DFT results

compound & case & method & remark & net spin moment of the cell [μB] & largest spin moment on one atom [μB] \\
\hline
WSe$_2$ & substitutional niobium on the tungsten site (Nb$_{\mathrm{W}}$) in a sheet, 25% Nb & r2SCAN+rVV10 & doubtful: the moment doesn't fit the electron count, so bands are partly filled on this k-mesh & 0.625 & 0.118 \\